Calculated properties

Calculations on P on Si's site in stannite Cu2ZnSiTe4 (I-42m) with HSE06 yield an emission linewidth at 300 K for electron capture by the +1 charge state of 0.22 eV.
Calculations on a Eu atom occupying a Zn lattice site in beta-dizinc pyrophosphate with r²SCAN with HSE06 band edges yield an emission bandwidth at 300 K for hole capture by a center of charge 0 of 0.60 eV.
Calculations on an O-site vacancy in wolframite-type scandium orthotantalate (4g site at (0.28, 0.39, 0.06)) with DD-RSH-CAM (remark: further charges may be stable) yield an emission bandwidth at 300 K for hole capture by a center of charge +1 of 0.73 eV.
Calculations on a N-on-Br antisite defect in Li6NBr3 (No. 73) (Wyckoff position 8e at (0, 0.25, 0.14)) with r²SCAN with HSE06 band edges (remark: further charges may be stable) yield an emission bandwidth at 300 K for hole capture by a center of charge -2 of 0.57 eV.
Calculations on a Cl atom occupying an O lattice site in ZrSr6O8 (No. 225) (Wyckoff position 24e at (0.21, 0, 0)) with r²SCAN with HSE06 band edges (remark: further charges may be stable) yield an emission bandwidth at 300 K for hole capture by a center of charge 0 of 0.69 eV.
With r²SCAN+rVV10 with HSE06 band edges, we obtain for a Cl atom occupying a Se lattice site in Al2BiSe4 (No. 126) an emission bandwidth at 300 K for hole capture by a center of charge 0 of 0.47 eV.
With r²SCAN with HSE06 band edges, we obtain for a Co atom occupying a Mg lattice site in HgMg3S4 (No. 31) (2a (0, 0.17, 0)) an emission linewidth at 300 K for electron capture by the +1 charge state of 0.35 eV.
Calculations on an O-site vacancy in calcium metagermanate wollastonite (No. 2) (crystallographic site 2i, (x, y, z) = (0.26, 0.32, 0.27)) with r²SCAN with HSE06 band edges (remark: further charges may be stable) yield an emission linewidth at 300 K for electron capture by the +2 charge state of 0.86 eV.
With DD-RSH-CAM, we obtain for an O-site vacancy in hafnium zirconate (No. 65) (Wyckoff position 4j (0, 0.19, 0.5)) (remark: further charges may be stable) an emission bandwidth at 300 K for hole capture by a center of charge +1 of 0.68 eV.
With r²SCAN with HSE06 band edges, we obtain for K on Ba's site in BaGeO3 (P212121) an emission linewidth at 300 K for electron capture by the 0 charge state of 0.69 eV.
Calculations on a W atom occupying a vanadium lattice site in barium orthovanadate (No. 166) with r²SCAN with HSE06 band edges yield an emission bandwidth at 300 K for hole capture by a center of charge 0 of 0.69 eV.
With r²SCAN with HSE06 band edges, we obtain for a S-site vacancy in B1 calcium monosulfide (remark: further charges may be stable) an emission linewidth at 300 K for electron capture by the +2 charge state of 0.41 eV.
Calculations on Ni on Ta's site in KNaSmTaO5 (P4/nmm) with r²SCAN with HSE06 band edges (remark: further charges may be stable) yield an emission bandwidth at 300 K for hole capture by a center of charge -2 of 0.65 eV.
With r²SCAN with HSE06 band edges, we obtain for a Pr atom occupying a Ba lattice site in double perovskite barium magnesium tungstate (remark: further charges may be stable) an emission bandwidth at 300 K for hole capture by a center of charge 0 of 0.66 eV.
With r²SCAN with HSE06 band edges, we obtain for a F-site vacancy in TmNa2RbF6 (No. 146) (Wyckoff 9b, (x, y, z) = (0.01, 0.34, 0.13)) an emission bandwidth at 300 K for hole capture by a center of charge 0 of 0.72 eV.
Calculations on a Be-site vacancy in BeCN2 (No. 122) with r²SCAN with HSE06 band edges yield an emission linewidth at 300 K for electron capture by the -1 charge state of 0.63 eV.